Calculated properties

formula	space group	theory	result
Bi₂NpO₆	#58	r²SCAN shifted to the HSE06 gap	long-wavelength refractive index 2.19; electronic part of the relative permittivity (εel) 4.79; real refractive index (589 nm) 2.27; long-wavelength refractive-index anisotropy 0.158; birefringence at 589 nm 0.163; V-number 18
BaAg₂AlF₈	#2	r²SCAN shifted to the HSE06 gap	long-wavelength refractive index 2.13; electronic part of the relative permittivity (εel) 4.54; real refractive index (589 nm) 1.48; long-wavelength refractive-index anisotropy 1.216; birefringence at 589 nm 0.502; optical absorption edge at 1 μm⁻¹ (direct transitions only) 0.94 eV
CuAl₅Se₈	#216	r²SCAN shifted to the HSE06 gap	long-wavelength refractive index 2.67; electronic part of the relative permittivity (εel) 7.15; real refractive index (589 nm) 2.88; optical absorption edge at 1 μm⁻¹ (direct transitions only) 1.89 eV; calculated onset–gap separation (E_onset − E_gap) 0.26 eV; optical absorption edge at 10 μm⁻¹ (direct transitions only) 3.62 eV
BaMgGeS4	Fdd2	r²SCAN+rVV10 shifted to the HSE06 gap	long-wavelength refractive index 2.12; electronic part of the relative permittivity (εel) 4.50; real refractive index (589 nm) 2.19; long-wavelength refractive-index anisotropy 0.053; birefringence at 589 nm 0.063; V-number 22
HoInSnCl₆	#149	r²SCAN+rVV10 shifted to the HSE06 gap	long-wavelength refractive index 1.95; electronic part of the relative permittivity (εel) 3.79; real refractive index (589 nm) 2.02; long-wavelength refractive-index anisotropy 0.051; birefringence at 589 nm 0.056; V-number 17
Na₃In₃RuO₈	#166	r²SCAN shifted to the HSE06 gap	long-wavelength refractive index 1.94; electronic part of the relative permittivity (εel) 3.76; real refractive index (589 nm) 2.00; long-wavelength refractive-index anisotropy 0.189; birefringence at 589 nm 0.224; optical absorption edge at 1 μm⁻¹ (direct transitions only) 2.83 eV
C8H6N6O5	P-1	r²SCAN+rVV10 shifted to the HSE06 gap	long-wavelength refractive index 1.81; electronic part of the relative permittivity (εel) 3.27; real refractive index (589 nm) 1.87; long-wavelength refractive-index anisotropy 0.414; birefringence at 589 nm 0.474; V-number 17
Na₂AlCrO₄	#10	r²SCAN+U shifted to the HSE06 gap	long-wavelength refractive index 1.79; electronic part of the relative permittivity (εel) 3.21; real refractive index (589 nm) 1.82; long-wavelength refractive-index anisotropy 0.098; birefringence at 589 nm 0.106; V-number 45
ordered Sr₀.₅Ca₀.₅Se₀.₅S₀.₅	#160	r²SCAN+rVV10 shifted to the HSE06 gap	long-wavelength refractive index 2.16; electronic part of the relative permittivity (εel) 4.67; real refractive index (589 nm) 2.25; long-wavelength refractive-index anisotropy 0.003; birefringence at 589 nm 0.004; V-number 17
RaCuSF	P4/nmm	r²SCAN shifted to the HSE06 gap	long-wavelength refractive index 2.22; electronic part of the relative permittivity (εel) 4.91; real refractive index (589 nm) 2.33; long-wavelength refractive-index anisotropy 0.135; birefringence at 589 nm 0.191; optical absorption edge at 1 μm⁻¹ (direct transitions only) 2.76 eV
C₁₃H₁₅N₃O₂S	#2	r²SCAN+rVV10 shifted to the HSE06 gap	long-wavelength refractive index 1.71; electronic part of the relative permittivity (εel) 2.91; real refractive index (589 nm) 1.74; long-wavelength refractive-index anisotropy 0.263; birefringence at 589 nm 0.290; V-number 34
LaMnGaO₅	#55	r²SCAN+U shifted to the HSE06 gap	long-wavelength refractive index 2.18; electronic part of the relative permittivity (εel) 4.76; real refractive index (589 nm) 2.27; long-wavelength refractive-index anisotropy 0.139; birefringence at 589 nm 0.175; V-number 17
Ba₃Ce₂ZrAs₆	#12	r²SCAN+rVV10 shifted to the HSE06 gap	long-wavelength refractive index 3.88; electronic part of the relative permittivity (εel) 15.1; real refractive index (589 nm) 3.11; long-wavelength refractive-index anisotropy 0.383; birefringence at 589 nm 0.180; optical absorption edge at 1 μm⁻¹ (direct transitions only) 1.04 eV
KPdCr₂O₈	#147	r²SCAN shifted to the HSE06 gap	long-wavelength refractive index 2.40; electronic part of the relative permittivity (εel) 5.76; real refractive index (589 nm) 2.31; long-wavelength refractive-index anisotropy 0.229; birefringence at 589 nm 0.486; optical absorption edge at 1 μm⁻¹ (direct transitions only) 1.77 eV
SrCu₂SiSe₄	#23	r²SCAN shifted to the HSE06 gap	long-wavelength refractive index 2.57; electronic part of the relative permittivity (εel) 6.60; real refractive index (589 nm) 2.79; long-wavelength refractive-index anisotropy 0.128; birefringence at 589 nm 0.195; optical absorption edge at 1 μm⁻¹ (direct transitions only) 2.32 eV
CsLi₆TaO₆	#166	r²SCAN shifted to the HSE06 gap	long-wavelength refractive index 1.84; electronic part of the relative permittivity (εel) 3.39; real refractive index (589 nm) 1.87; long-wavelength refractive-index anisotropy 0.038; birefringence at 589 nm 0.040; V-number 43